compound & space group & system & method & remark & result \\
\hline
c-Si & - & C_Si–Fᵢ pair, total magnetic moment 0 μB for q = +1 and 1 μB for q = 0 & DD-r2SCAN & one charge is never the lowest (negative U) & mass-weighted displacement ΔQ between charge states +1 and 0 1.42 amu^½ Å; peak atomic displacement for the +1/0 charge-state pair 0.19 angstrom \\
beta-Ga₂O₃ & - & S_O–Va_Ga pair, Ga site: 4-fold O coordination, mean distance 1.84 Å, O site: 3-fold Ga coordination, mean distance 1.87 Å, net moment 1 μB (q = +2) and 0 μB (q = +1), metastable geometry for q = +1 & hybrid DFT (HSE06) & it has rearranged away from the named sites; one charge is never the lowest (negative U); the same atoms are lower as another defect & mass-weighted displacement ΔQ between charge states +2 and +1 4.39 amu^½ Å; peak atomic displacement for the +2/+1 charge-state pair 0.34 angstrom \\
4H-SiC & - & Mg_Si–Va_Si pair, both defects at cubic (k) sites of the Si sublattice, net magnetic moment 1 μB at q = -1 and 2 μB at q = -2, not the lowest-energy form but a metastable one at q = -2 & DFT (r2SCAN) & the same atoms are lower as another defect; may be a broken-symmetry spin state; the spin is unsure; the pair isn't bound at some charges & mass-weighted displacement ΔQ between charge states -1 and -2 3.63 amu^½ Å; peak atomic displacement for the -1/-2 charge-state pair 0.76 angstrom \\
monoclinic HfO2 & P21/c & Y on Hf's site next to a vacancy of O, on the O site with 3 Hf neighbours at a mean 2.08 Å, net spin 1 μB at charge 0 and 0 μB at charge -1 & DFT (r2SCAN) & - & mass-weighted displacement ΔQ between charge states 0 and -1 2.61 amu^½ Å; peak atomic displacement for the 0/-1 charge-state pair 0.13 angstrom \\
InGaZnO4 & P2/m & W on In's site next to interstitial O, with its cations ordered, on the In site with 6 O neighbours at a mean 2.19 Å, net spin 0 μB at charge +1 and 1 μB at charge 0, in a metastable form at charge +1 & DFT (r2SCAN) & one charge would lose its carrier to a band & mass-weighted displacement ΔQ between charge states +1 and 0 2.18 amu^½ Å; peak atomic displacement for the +1/0 charge-state pair 0.12 angstrom \\
monoclinic ZrO₂ & P2₁/c & Cd_Zr defect, total magnetic moment 2 μB for q = +2 and 1 μB for q = +1 & DFT (r2SCAN) & the same atoms are lower as another defect; one charge would lose its carrier to a band; depends on the cell's size & mass-weighted displacement ΔQ between charge states +2 and +1 0.60 amu^½ Å; peak atomic displacement for the +2/+1 charge-state pair 0.04 angstrom \\
beta-Si3N4 & P63/m & Hf on Si's site next to a vacancy of N, on the N site with 3 Si neighbours at a mean 1.73 Å, net spin 0 μB at charge +3 and 1 μB at charge +2, in a metastable form at charge +2 & HISS & one charge is never the lowest (negative U) & mass-weighted displacement ΔQ between charge states +3 and +2 3.61 amu^½ Å; peak atomic displacement for the +3/+2 charge-state pair 0.61 angstrom \\
C & Fd-3m & Mg on C's site, net spin 2 μB at charge 0 and 1 μB at charge -1 & DD-r2SCAN & - & mass-weighted displacement ΔQ between charge states 0 and -1 0.43 amu^½ Å; peak atomic displacement for the 0/-1 charge-state pair 0.07 angstrom \\
ordered Hf₀.₅Zr₀.₅O₂ & Pc & C_O defect, O site, 2 Hf + 2 Zr neighbours at a mean 2.19 Å, net moment 1 μB at charge +3 and 0 μB at charge +2 & DFT (r2SCAN) & it has rearranged away from the named sites & mass-weighted displacement ΔQ between charge states +3 and +2 3.14 amu^½ Å; peak atomic displacement for the +3/+2 charge-state pair 0.18 angstrom \\
ZB GaAs & - & Sn_Ga–Va_As pair, total magnetic moment 0 μB for q = 0 and 1 μB for q = -1 & hybrid DFT (HSE06) & the same atoms are lower as another defect & mass-weighted displacement ΔQ between charge states 0 and -1 5.29 amu^½ Å; peak atomic displacement for the 0/-1 charge-state pair 0.57 angstrom \\
α-quartz SiO₂ & P3₂21 & Ge_Si–Va_O pair, total magnetic moment 1 μB for q = -1 and 0 μB for q = -2 & DD-r2SCAN & the same atoms are lower as another defect & mass-weighted displacement ΔQ between charge states -1 and -2 5.25 amu^½ Å; peak atomic displacement for the -1/-2 charge-state pair 0.58 angstrom \\